DFT results

transition-state theory with Eckart tunneling on PBE0-D3(BJ)//ωB97X-D3(BJ) gives the homogeneous gas reaction in which GeCl₄ and SiH(CH₃)₃ swap ligands to yield GeHCl₃ and SiCl(CH₃)₃ (remark: not checked against measurements) a log10(k_∞/cm³ molecule⁻¹ s⁻¹) at 100 °C of -32.8, a log10(k_∞/cm³ molecule⁻¹ s⁻¹) at 200 °C of -28.9, a log10(k_∞/cm³ molecule⁻¹ s⁻¹) at 300 °C of -26.3 and a log10(k_∞/cm³ molecule⁻¹ s⁻¹) at 400 °C of -24.5.
transition-state theory with Eckart tunneling on r2SCAN-D4//ωB97X-D3(BJ) gives the homogeneous gas-phase protolytic reaction between AlF₃ and HI producing AlF₂I and HF (remark: the same calculation in ωB97M-V missed its lab check on rates; overstated, as the saddle lies below the reactants) a log10(k_∞/cm³ molecule⁻¹ s⁻¹) at 100 °C of -14.2, a log10(k_∞/cm³ molecule⁻¹ s⁻¹) at 200 °C of -13.0, a log10(k_∞/cm³ molecule⁻¹ s⁻¹) at 300 °C of -12.3 and a log10(k_∞/cm³ molecule⁻¹ s⁻¹) at 400 °C of -11.8.
transition-state theory with Eckart tunneling on PW6B95-D3(BJ)//ωB97X-D3(BJ) predicts that the homogeneous gas-phase protolytic reaction between SiCl₄ and HCOOH producing SiCl₃OCHO and HCl (remark: the same calculation in ωB97M-V missed its lab check on rates) has a log10(k_∞/cm³ molecule⁻¹ s⁻¹) at 100 °C of -25.7, a log10(k_∞/cm³ molecule⁻¹ s⁻¹) at 200 °C of -23.4, a log10(k_∞/cm³ molecule⁻¹ s⁻¹) at 300 °C of -21.8 and a log10(k_∞/cm³ molecule⁻¹ s⁻¹) at 400 °C of -20.7.
transition-state theory with Eckart tunneling on r2SCAN-D4//ωB97X-D3(BJ) gives the gas-phase reaction Hf(CH3O)3Cp + cyclo[OSiH2OSiH2] → Hf(OSiH2OSiH2OCH3)(CH3O)2Cp (second reactant: a molecular model of a siloxane ring of two Si; surface modeled: silica) (remark: not checked against measurements; in ωB97M-V at 300 °C it's limited by collisions, so only an upper bound; overstated, as the saddle lies below the reactants) a log10(k_∞/cm³ molecule⁻¹ s⁻¹) at 100 °C of -9.6, a log10(k_∞/cm³ molecule⁻¹ s⁻¹) at 200 °C of -9.5, a log10(k_∞/cm³ molecule⁻¹ s⁻¹) at 300 °C of -9.5 and a log10(k_∞/cm³ molecule⁻¹ s⁻¹) at 400 °C of -9.5.